{"formula": "Ag3NbSe2S2", "sg": "Cmm2", "case": "Se vacancy", "xc": "hybrid DFT (HSE06)", "trap level Et − Ev (0/−) [eV]": 2.25, "trap depth Ec − Et (0/−) [eV]": 0.03}
{"formula": "ordered Cd0.2Zn0.8Se", "sg": "I-4m2, no. 119", "case": "Se on the Zn site (Se_Zn), 4e site (0, 0, 0.2)", "xc": "hybrid DFT (HSE06)", "remark": "further charges may be stable", "trap level Et − Ev (2+/+) [eV]": 0.19, "trap depth Ec − Et (2+/+) [eV]": 1.92, "trap level Et − Ev (+/0) [eV]": 0.53, "trap depth Ec − Et (+/0) [eV]": 1.58, "trap level Et − Ev (0/2−) [eV]": 1.87, "trap depth Ec − Et (0/2−) [eV]": 0.24}
{"formula": "monoclinic ZrO2", "sg": "P21/c", "case": "Al on Zr's site next to N on O's site", "xc": "hybrid DFT (HSE06)", "trap level Et − Ev (3+/2+) [eV]": 1.71, "trap depth Ec − Et (3+/2+) [eV]": 3.50}
{"formula": "polar orthorhombic HfO2", "sg": "Pca2_1, no. 29", "case": "complex formed by F incorporated on the O sublattice and Mg incorporated on the Hf sublattice (F_O–Mg_Hf)", "xc": "hybrid DFT (HSE06)", "remark": "the host may rearrange around F_O–Mg_Hf(+1)", "trap level Et − Ev (+/−) [eV]": 1.01, "trap depth Ec − Et (+/−) [eV]": 5.07}